Simulation summary

Compound	Space group	System	Functional	Remark	Result
tetragonal Ba3O9SnTi2	P4/mmm, no. 123	-0.8% uniaxial strain parallel to [001]	rigid-ion Morse (force field)	-	E_strain 0.450 meV atom⁻¹; applied uniaxial stress (σ > 0 for tension) -1.374 GPa
monoclinic Cl8HfZr	P2, no. 3	-	PBE+D3(BJ)	-	theoretical bandgap energy 3.6 eV
cristobalite-type BAsO4	I-4	+3% uniaxial strain along [110], other dimensions held	PET-OMAD-S+D3(BJ) (machine-learned potential)	-	E_strain 3.120 meV atom⁻¹; applied uniaxial stress (σ > 0 for tension) 2.732 GPa
rhombohedral AuFeOS	R3m, no. 160	under biaxial strain of +2.4% in the (0001) plane	rev-vdW-DF2	-	strain perpendicular to the (0001) plane -2.445 %
tetragonal ClPZr	P-4m2, no. 115	under an applied pressure of 2 GPa	HSE06	-	theoretical bandgap energy 1.2 eV
beta-CoGa	-	-0.8% uniaxial strain parallel to [111]	PET-MAD-S 1.6 (machine-learned potential)	-	E_strain 0.643 meV atom⁻¹; applied uniaxial stress (σ > 0 for tension) -2.276 GPa
rhombohedral C2MoTi	R-3m, no. 166	-	PBEsol	-	average DOS within approximately ±0.2 eV of the Fermi level 0.325 states/eV per atom; average electron speed at the Fermi level 5.374 10⁵ m/s
rhombohedral InO3P	R3m, no. 160	+1.5% uniaxial strain parallel to [11-20]	MS2	-	theoretical min. direct gap 1.428 eV
monoclinic O5TaV	P2_1/m, no. 11	under an applied pressure of 1.5 GPa	r2SCAN+rVV10	-	theoretical min. direct gap 2.040 eV
cubic NPr	Fm-3m, no. 225	-	PBEsol	without LO-TO splitting	highest optical phonon frequency at Γ 264 1/cm
RuCu2Al6	P-3m1	-	PBEsol	-	unit cell dimension a 4.039 angstrom; cell length c 10.25 angstrom; ρ_calc 4.472 g/cm3; average nearest-neighbor distance 2.486 angstrom
NiBr2	-	sheet	PBE	-	theoretical bandgap energy 0.7 eV